First-principles data

Crystal, Case, Functional, Remark, log10 of the reactive sticking coefficient at 250 °C
bare TiN(100) surface, "reaction [C4H9O3P]H* + Ru(EtCp)(dmpd) → [C4H9O3P]Ru(EtCp)* + Hdmpd (Ru(EtCp)(dmpd) = (2,4-dimethylpentadienyl)(ethylcyclopentadienyl)ruthenium) at a full inhibitor layer of butylphosphonic acid (bound by BuPO3H2 → PC4H10O3* + ½ H2; 5.6 per nm²), lateral cell area 1.78 nm², under 10 Pa of gas", transition-state theory on r²SCAN+rVV10, "not checked against measurements; from a constrained structure, not a true saddle; with estimated vibrations", -85.2
pristine W(110), "reaction Mo(C6H6)2 → C12H11Mo* + H* (by C-H scission) at a full inhibitor layer of aniline (bound by aniline → C6H6N* + ½ H2; 2.0 per nm²), lateral cell area 1.48 nm², under 10 Pa of gas", transition-state theory on r²SCAN+rVV10, not checked against measurements; a spectator ligand has slipped on or left its metal; a structure isn't fully relaxed; an unconfirmed saddle; other bonds change too; with estimated vibrations, -5.5